First-principles data

| Compound | Case | Theory | Remark | Result |
|---|---|---|---|---|
| HCOOH(a) → HCOO(a) + H(a) on Rh(111) precovered with 1.3 hexafluoroacetylacetonato ligands/nm² | 1.57 nm² cell, hfac: hexafluoroacetylacetonate | optB88-vdW//rev-vdW-DF2 | the same calculation in rev-vdW-DF2 missed its lab check on clean surfaces' barriers | forward barrier Ea,fwd, referenced to the adsorbed reactant 0.49 eV; transition-state energy relative to the separately adsorbed products 1.04 eV |
| dissociation of adsorbed (CH3)3CNH2 into adsorbed (CH3)3CNH and H on N(CH3)2-precovered Mo(110) (3.6 N(CH3)2 per nm²) | 1.12 nm² cell | RPBE//rev-vdW-DF2 | the layer rearranges into a higher form than its reference, and a lower one may exist; the reactant is unbound in this method, so this means little | forward barrier Ea,fwd, referenced to the adsorbed reactant 1.13 eV |